First-principles data

According to ωB97X-D3(BJ), the gas-phase ligand-exchange reaction B(CH2CH3)2(CH3) + Zn(C2H5)2 → B(CH2CH3)3 + Zn(C2H5)(CH3) has a transition-state entropy at 298 K and 1 bar (relative to the separated reactants, singlet path, step 1 of 2) of -211.3 J/(mol K) and a zero-point contribution to the transition-state enthalpy (relative to the separated reactants, singlet path, step 1 of 2) of 9.5 kJ/mol.
At the ωB97X-D3(BJ) level, the gas-phase ligand-exchange reaction HfI4 + TiCl4 → HfClI3 + TiCl3I shows a transition-state entropy at 298 K and 1 bar (relative to the separated reactants, singlet path, step 2 of 2) of -160.1 J/(mol K) and a zero-point contribution to the transition-state enthalpy (relative to the separated reactants, singlet path, step 2 of 2) of 1.2 kJ/mol.
At the ωB97X-D3(BJ) level, the gas-phase ligand exchange Pt(MeCp)(CH3)3 + Al(C2H5)3 → Pt(C2H5)(MeCp)(CH3)2 + Al(C2H5)2(CH3) shows a transition-state entropy at 298 K and 1 bar (relative to the separated reactants, singlet path, step 1 of 2) of -230.9 J/(mol K) and a zero-point contribution to the transition-state enthalpy (relative to the separated reactants, singlet path, step 1 of 2) of 10.2 kJ/mol.
At the ωB97X-D3(BJ) level, the gas-phase ligand-exchange reaction SnCl2 + BBr3 → SnBrCl + BBr2Cl shows a transition-state entropy at 298 K and 1 bar (relative to the separated reactants, singlet path, step 2 of 2) of -167.3 J/(mol K) and a zero-point contribution to the transition-state enthalpy (relative to the separated reactants, singlet path, step 2 of 2) of 1.0 kJ/mol.
According to ωB97X-D3(BJ), the gas-phase reaction Ru(C2H5)Cp(CO)2 + Si(OH)2(OSiH3)2 → Ru(OSi(OH)(OSiH3)2)Cp(CO)2 + C2H6 (second reactant: a molecular model of a geminal silanol; surface modeled: silica) has a transition-state entropy at 298 K and 1 bar (relative to the separated reactants, singlet path, step 1 of 2) of -205.8 J/(mol K) and a zero-point contribution to the transition-state enthalpy (relative to the separated reactants, singlet path, step 1 of 2) of -6.6 kJ/mol.
At the ωB97X-D3(BJ) level, the gas-phase ligand-exchange reaction TiBr4 + TiCl4 → TiBr3Cl + TiBrCl3 shows a transition-state entropy at 298 K and 1 bar (relative to the separated reactants, singlet path, step 2 of 2) of -160.1 J/(mol K) and a zero-point contribution to the transition-state enthalpy (relative to the separated reactants, singlet path, step 2 of 2) of 1.4 kJ/mol.
At the ωB97X-D3(BJ) level, gas-phase abstraction from RhCl3 by GeH3 to form RhCl2 and GeH3Cl (remark: a ground state's spin is unsure) shows a transition-state entropy at 298 K and 1 bar (relative to the separated reactants, doublet path, step 1 of 2) of -163.8 J/(mol K) and a zero-point contribution to the transition-state enthalpy (relative to the separated reactants, doublet path, step 1 of 2) of 11.0 kJ/mol.
According to ωB97X-D3(BJ), the gas-phase ligand-exchange reaction IrCl(CO)3 + SiH2Cl2 → IrH(CO)3 + SiHCl3 has a transition-state entropy at 298 K and 1 bar (relative to the separated reactants, singlet path, step 2 of 2) of -182.3 J/(mol K) and a zero-point contribution to the transition-state enthalpy (relative to the separated reactants, singlet path, step 2 of 2) of 2.1 kJ/mol.
At the ωB97X-D3(BJ) level, the gas-phase ligand exchange NbCp(CO)4 + Al(CH3)3 → Nb(CH3)(CO)4 + Al(CH3)2Cp shows a transition-state entropy at 298 K and 1 bar (relative to the separated reactants, singlet path) of -221.0 J/(mol K) and a zero-point contribution to the transition-state enthalpy (relative to the separated reactants, singlet path) of 7.4 kJ/mol.
At the ωB97X-D3(BJ) level, the gas-phase reaction Hf(N(CH3)2)3Cp + Si(NH2)4 → Hf(N(CH3)2)2(NH2)Cp + Si(NH2)3(N(CH3)2) (second reactant: a molecular model of an amino group; surface modeled: silicon nitride) shows a transition-state entropy at 298 K and 1 bar (relative to the separated reactants, singlet path, step 1 of 2) of -229.3 J/(mol K) and a zero-point contribution to the transition-state enthalpy (relative to the separated reactants, singlet path, step 1 of 2) of 10.9 kJ/mol.